Calculated properties

Formula  Case  Functional  Remark  ν̃_harm of the band's lowest-wavenumber component [cm^-1]  Highest harmonic frequency in the band [cm^-1]
β-Si3N4(10-10) functionalized with NH2 at 4.5/nm² and NH at 4.5/nm²  band of the Si-N stretch of NH2 bonded to Si (3 modes per cell), in-plane cell area of 1.3 nm²  r2SCAN+rVV10  such values missed their lab check in r2SCAN+rVV10  846  866